DFT results

At the r2SCAN meta-GGA level, MgCdSeS (P3m1) shows an electronic contribution to the dielectric constant from r2SCAN of 4.88.

According to r2SCAN meta-GGA, MoSeS (P-3m1) has an electronic contribution to the dielectric constant from r2SCAN of 12.34.